First-principles data

| formula | system | functional | remark | thermodynamic charge-state transition energy (+3/+1) measured from the valence band top of amorphous Si3N4 [eV] | (+3/+1) charge transition level below the CBM of amorphous Si3N4 [eV] | thermodynamic charge-state transition energy (+3/+1) measured from the valence band top of amorphous SiO2 [eV] | (+3/+1) charge transition level below the CBM of amorphous SiO2 [eV] |
|---|---|---|---|---|---|---|---|
| N vacancy near the SiO2/Si3N4 interface | distance to interface 2 = 6.2 Å, in a-Si3N4, Si coordination number 3 | HSE | one site in one model; the glass itself may hold the carrier; a nearby site is lower; a lower state of another sort isn't counted; includes a wider rearrangement of the stack; not converged with the cell's size; this method missed its lab check | 0.61 | 3.83 | 2.95 | 4.52 |